## the reaction SiBr(CH3)3* → SiBr(CH3)2* + CH3* on Mo(110)
harmonic transition-state theory on RPBE//rev-vdW-DF2 results
remark: the path may rise further; only an estimate, as no saddle converged; further bonds break past the saddle
log10 of the reaction probability per gas-surface collision at 300 °C: -15.2

## reaction Ru(acac)2(CO)2* → Ru(CH3C(O)CHC(CH2)O)(acac)(CO)2* + H* on Ru(0001) precovered with 1.3 acac per nm², 1.59 nm² cell, acac: acetylacetonate
harmonic transition-state theory on r2SCAN+rVV10//rev-vdW-DF2 results
remark: the same calculation in rev-vdW-DF2 missed its lab check on clean surfaces' barriers; the barrier may be too high, as the path starts above the reactants' lowest state; any barrier to entering the layer is left out; may be too fast, as any rise to the separated fragments isn't counted
log10 of the unblocked reaction probability per gas-surface encounter at 300 °C (no blocking by the layer): 0.0